formula & symmetry & system & method & remark & ideal shear strength (first maximum of the true stress) [GPa] \\
\hline
cubic diindium trioxide & Ia-3 & bixbyite-type structure, in shear on (011) along [100], other stresses relaxed & DFT-PBEsol & the same calculation in r2SCAN missed its lab check; earlier instabilities weren't tested & 12.1 \\